DFT results

Formula	Case	Method	Remark	Result
Si(100)-(2×1), with one Cl on each dimer atom	etch step (*Si)GeCl3 + HCl(g) → *SiH + GeCl4(g) (HCl breaking the last Ge-Si back bond; once the site has reacted with 2 Cl2; Ge in place of the reacting Si atom), 1.18 nm² cell	HSE06-D3(BJ)//r2SCAN+rVV10 with a CCSD(T) cluster correction	not checked against measurements; includes the strain of a crowded layer	adsorption energy before reaction (negative if bound) -0.21 eV; reaction energy (from the separated reactants to the separated products) -2.15 eV; reaction energy (from the separated reactants to the adsorbed products, before desorption) -2.49 eV; desorption energy of the gaseous product 0.34 eV
low-quartz SiO2 (0001) surface covered with geminal silanols at 9.7 OH groups per nm²	etch step (*O)2SiCl2 + HF(g) → (*O)SiCl2F + *OH (HF breaking the Si-O back bond), 1.44 nm² surface cell	RPBE//r2SCAN+rVV10	not checked against measurements	adsorption energy before reaction (negative if bound) -0.15 eV; reaction energy (from the separated reactants to the product) 0.35 eV; reaction energy (from the separated reactants to the product, at the best site found) -0.22 eV